crystal & space group & case & theory & remark & magnetic moment per atom [μB/atom] \\
\hline
brucite-type H2FeO2 & - & - & rev-vdW-DF2 & - & 0.8 \\
CoAu & P4/mmm & - & PBEsol & - & 0.9 \\
orthorhombic Fe3Co (010) surface & Cmmm & thickness t = 6.0 Å & PBE & - & 2.4 \\
tetragonal MgNi2O4 & I4_1/a & - & LDA & doubtful & 0.3 \\